Computed values

According to r2SCAN+rVV10, an antiparallel bilayer of GaSe-type InTe sliding from AbbA BaaB to AbbA CbbC stacking (stacking notation starts at the bottom, capitals mark anions) (remark: not checked against measurements) has an interlayer binding energy (in AbbA CbbC stacking) of 14.12 meV/Å², an E$_{b}$,slide out of AbbA CbbC stacking of 22.12 meV per unit cell, a sliding barrier per area (out of AbbA CbbC stacking) of 1.383 meV/Å², a sliding energy barrier per cell from AbbA BaaB stacking of 21.56 meV per unit cell and a peak interlayer shear stress (out of AbbA CbbC stacking) of 294 MPa.
At the rev-vdW-DF2 level, a 5-layer stack of BN in Ab Ca Bc Cb Ba stacking (sites lettered from the bottom, anions in capitals) (remark: not checked against measurements; this method probably binds layers somewhat too strongly) shows an interlayer binding energy per unit area per interface of 21.29 meV/Å^2.
According to optB86b-vdW, a bilayer of GaSe-type Ga2SSe (S-Ga-Ga-Se from the bottom) on PtSe2 sliding from AbC AbbA to AbC BccB stacking (site letters run upward, cations lowercase and anions uppercase, layers constrained to equal in-plane lattice constants) (remark: not checked against measurements; sensitive to the choice of valence shells) has an interlayer binding energy (in AbC AbbA stacking) of 20.07 meV/Å², an E$_{barrier}$ for interlayer sliding out of AbC AbbA stacking of 21.92 meV per unit cell, a sliding barrier per area out of AbC AbbA stacking of 1.853 meV/Å^2, an activation energy for interlayer sliding from AbC BccB stacking of 13.07 meV per unit cell and a peak interlayer shear stress (out of AbC AbbA stacking) of 438 MPa.